Calculated properties

[r2SCAN] chalcopyrite CdSnSb2: formation energy = -0.1 eV/atom
[HSE06] Ti3Mo2Zr3C8 (P3m1): formation energy = -0.1 eV/atom
[BEEF-vdW] LiScAlBiO6 (R3): formation energy = -2.2 eV/atom
[HSE06] RuAl3 (P-3m1) (remark: doubtful: it includes the strain energy of another functional's geometry): formation energy = -0.3 eV/atom
[PBEsol] K5PS (P4/mmm): formation energy = -0.6 eV/atom
[r2SCAN] Fe3GaZn2 (P6/mmm) (remark: not the ground state): formation energy = 0.2 eV/atom
[PBEsol] AgSn2Sb3 (Cc): formation energy = 0.1 eV/atom
[r2SCAN+rVV10] Ba2TaMnO6 (Fm-3m) (remark: not the ground state): formation energy = -3.1 eV/atom
[PET-OMAD-S (machine-learned potential)] hexagonal Sc3In (P6_3/mmc): formation energy = -0.3 eV/atom
[AM05] LaPdGeO (P4/nmm) (remark: doubtful: it includes the strain energy of another functional's geometry): formation energy = -1.5 eV/atom
[SevenNet-0 (machine-learned potential)] WTiN (C2/m): formation energy = -0.9 eV/atom
[mBEEF] GaAlPBi (P-4m2): formation energy = -0.2 eV/atom
[BLYP] Tl2PbGeBr6 (R3): formation energy = -1.0 eV/atom
[HSE06] Zr3C2N (P-3m1) (remark: doubtful: it includes the strain energy of another functional's geometry): formation energy = -1.3 eV/atom
[r2SCAN+SOC] BaRh6Si4 (P-6m2): formation energy = -0.8 eV/atom
[r2SCAN] Nb3Mo4 (R3m): formation energy = -0.1 eV/atom